Computed values

* polar orthorhombic (Pca21) HfO2 with Nd on 6.25% of the cation sites and compensating vacancies on 1.56% of the O sites, polar-phase (111) in-plane lattice, ε_∥ = +2%, this phase in its lowest-energy epitaxial orientation, single quasirandom Hf30Nd2O63 supercell: r2SCAN+rVV10 average Bader charge of Nd 2.21 e, average Bader charge of Hf 2.73 e, average Bader charge of O -1.37 e